1. YTlO3 in R-3, #148: DFT-r2SCAN ρ_calc 7.81 g/cm^3, ΔE vs. competing phases 52 meV/atom, atomization energy per atom 5.20 eV atom⁻¹
2. ReSi2 in I4/mmm, #139: DFT-PBE ρ_calc 10.07 g/cm^3, ΔE vs. competing phases 191 meV/atom, atomization energy per atom 5.84 eV atom⁻¹, electronic DOS g(E_F) 0.43 per eV per atom; vs expt.: density = 10.66 g/cm³ (tetragonal)
3. V2RhScO8 in C2/m, #12: DFT-r2SCAN ρ_calc 4.21 g/cm^3, ΔE vs. competing phases 2 meV/atom, atomization energy per atom 5.95 eV atom⁻¹
4. Os3ReB4 in P-6m2, #187: DFT-r2SCAN ρ_calc 16.03 g/cm^3, atomization energy per atom 7.37 eV atom⁻¹, electronic DOS g(E_F) 0.257 per eV per atom
5. ZrWRu2P2 in P21/m: DFT-PBEsol ρ_calc 10.61 g/cm^3, electronic DOS g(E_F) 0.63 per eV per atom
6. Cd4AgTe5 in Imm2, #44: DFT-PBE ρ_calc 5.62 g/cm^3, ΔE vs. competing phases 39 meV/atom, atomization energy per atom 2.10 eV atom⁻¹, electronic DOS g(E_F) 0.40 per eV per atom
7. Cd2GeO4 in Cmcm, #63: DFT-r2SCAN ρ_calc 6.42 g/cm^3, ΔE vs. competing phases 32 meV/atom, atomization energy per atom 4.02 eV atom⁻¹; vs expt.: Cd2GeO4 (olivine, Pnma): density = 6.4 g/cm³ (direct density measurement)
8. RhBa in Pm-3m, #221: DFT-PBE ρ_calc 7.52 g/cm^3, ΔE vs. competing phases 242 meV/atom, atomization energy per atom 3.69 eV atom⁻¹, electronic DOS g(E_F) 0.57 per eV per atom
9. CaSi2B2O8 in Pnma, #62: DFT-r2SCAN ρ_calc 2.99 g/cm^3, ΔE vs. competing phases -13 meV/atom, atomization energy per atom 6.57 eV atom⁻¹; vs expt.: density = 3 g/cm³ (danburite, single crystal)
10. Li7O2I3 in I4/mmm, #139: r²SCAN+D4 ρ_calc 3.83 g/cm^3, ΔE vs. competing phases 61 meV/atom
11. ZnNiO3 in R-3: DFT-r2SCAN ρ_calc 6.10 g/cm^3, ΔE vs. competing phases 23 meV/atom, atomization energy per atom 4.13 eV atom⁻¹
12. SnZrSe4 in P2/m, #10: optB86b-vdW ρ_calc 5.62 g/cm^3, ΔE vs. competing phases 88 meV/atom, electronic DOS g(E_F) 0.28 per eV per atom
13. anticotunnite Na2S: DFT-r2SCAN ρ_calc 2.04 g/cm^3, ΔE vs. competing phases 35 meV/atom, atomization energy per atom 2.94 eV atom⁻¹; vs expt.: Na2S (Fm-3m): density = 1.86 g/cm³ (298 K); Na2S (antifluorite, Fm-3m): cohesive energy = 207.4 kcal/mol
14. orthorhombic NiGe in Pnma, #62: DFT-PBEsol ρ_calc 8.32 g/cm^3, electronic DOS g(E_F) 0.29 per eV per atom
15. BiPd2Y5 in I4/mcm, #140: DFT-r2SCAN ρ_calc 6.84 g/cm^3, ΔE vs. competing phases 4 meV/atom, atomization energy per atom 4.64 eV atom⁻¹, electronic DOS g(E_F) 0.71 per eV per atom
16. InCu4Sc in F-43m, #216: DFT-r2SCAN ρ_calc 7.96 g/cm^3, ΔE vs. competing phases -62 meV/atom, atomization energy per atom 3.96 eV atom⁻¹, electronic DOS g(E_F) 0.07 per eV per atom